{"formula": "Si(100)-(2×1) slab fully Cl-capped at the dimers, one Cl per dimer atom", "case": "etch step (*Si)SiCl3 + *Si-Cl → *Si-*Si + SiCl4(g) (SiCl4 leaving, with a neighbour's Cl; once the site has reacted with 2 Cl2), simulation cell with a 1.18 nm² cross-section parallel to the surface", "xc": "transition-state theory on rev-vdW-DF2//r²SCAN+rVV10", "remark": "r2SCAN+rVV10 missed its lab check on barriers; includes the strain of a crowded layer", "log10(k/s⁻¹) for barrier crossing at 25 °C": 8.4, "log10(k/s⁻¹) for barrier crossing at 250 °C": 10.7, "log10(k/s⁻¹) for barrier crossing at 600 °C": 11.9}